{"formula": "cubic boron nitride", "case": "V_N-O_N associate, charge +1, spin 1/2, about Cs symmetry, nucleus: B with 2 N at 1.56 Å and 1 B at 1.93 Å, with the most spin", "xc": "r2SCAN on HSE06 geometries", "remark": "this charge is never the stable one; in a test radical the isotropic part was over 25% off the all-electron value", "¹¹B isotropic HFCC [MHz]": 50.6, "A_dip(¹¹B) (A∥ = A_iso + 2A_dip) [MHz]": 31.1}